DFT results

Calculations on Hf5Zr5Sb6 (No. 38) with r2SCAN yield an avg. Bader charge (Hf) of 0.97 e, an avg. Bader charge (Zr) of 1.11 e and an avg. Bader charge (Sb) of -1.73 e.
Calculations on La4In (No. 87) with r2SCAN yield an avg. Bader charge (La) of 0.39 e and an avg. Bader charge (In) of -1.57 e.
With r2SCAN, we obtain for CaPt5B2 (No. 71) an avg. Bader charge (Ca) of 1.47 e, an avg. Bader charge (Pt) of -0.47 e and an avg. Bader charge (B) of 0.44 e.
Calculations on Sc4MgAgIn2 (No. 166) with r2SCAN yield an avg. Bader charge (Sc) of 1.36 e, an avg. Bader charge (Mg) of 1.03 e, an avg. Bader charge (Ag) of -1.58 e and an avg. Bader charge (In) of -2.45 e.
Calculations on Sc3Fe2Ge4 (No. 2) with r2SCAN yield an avg. Bader charge (Sc) of 1.53 e, an avg. Bader charge (Fe) of -0.07 e and an avg. Bader charge (Ge) of -1.11 e.
Calculations on Cu3Ta8S24 (No. 6) with r2SCAN yield an avg. Bader charge (Cu) of 0.52 e, an avg. Bader charge (Ta) of 2.04 e and an avg. Bader charge (S) of -0.74 e.
With r2SCAN+rVV10, we obtain for C4H9NO2 (No. 15) an avg. Bader charge (C) of 0.50 e, an avg. Bader charge (H) of 0.20 e, an avg. Bader charge (O) of -1.29 e and an avg. Bader charge (N) of -1.17 e.
Calculations on Ca2RuZn2 (No. 71) with r2SCAN yield an avg. Bader charge (Ca) of 1.34 e, an avg. Bader charge (Ru) of -1.45 e and an avg. Bader charge (Zn) of -0.61 e.
Calculations on Tl2HfI6 (R-3) with r2SCAN+rVV10 yield an avg. Bader charge (Tl) of 0.64 e, an avg. Bader charge (Hf) of 2.08 e and an avg. Bader charge (I) of -0.56 e.
With r2SCAN, we obtain for CaCuSb2 (No. 129) an avg. Bader charge (Ca) of 1.40 e, an avg. Bader charge (Cu) of -0.12 e and an avg. Bader charge (Sb) of -0.64 e.
Calculations on Ba3In2P4 (Pnnm) with r2SCAN+rVV10 yield an avg. Bader charge (Ba) of 1.35 e, an avg. Bader charge (In) of 0.78 e and an avg. Bader charge (P) of -1.40 e.
With r2SCAN, we obtain for BaP2TeS8 (No. 148) an avg. Bader charge (Ba) of 1.58 e, an avg. Bader charge (P) of 1.60 e, an avg. Bader charge (Te) of 1.27 e and an avg. Bader charge (S) of -0.76 e.